Simulation summary

| crystal | symmetry | theory | result | expt. |
|---|---|---|---|---|
| ZrC12 | Fm-3m | DFT-LDA | D(E) averaged from about 0.4 eV below to about 0.4 eV above EF 0.453 states/eV per atom | - |
| Cr2Se3 (chromium(III) selenide) | P-31c, trigonal | r²SCAN | cell parameter a 6.332 Å; c lattice constant 11.78 Å; crystallographic density Dx 5.537 g/cc; average distance from each atom to its closest neighbor 2.521 Å | Cr2Se3 (M (monoclinic, I2/m), C2/m): density 5.84 g/cm³ (X-ray density) |